{"formula": "hexagonal TaSSe", "sg": "P63mc, #186", "case": "sheet, 4-layer slab", "xc": "LDA", "N(E) within ~0.2 eV of EF [states/eV per atom]": 0.772}
{"formula": "palladium", "xc": "r2SCAN+SOC", "N(E) within ~0.2 eV of EF [states/eV per atom]": 1.955, "⟨vF⟩ [10⁵ m/s]": 2.955}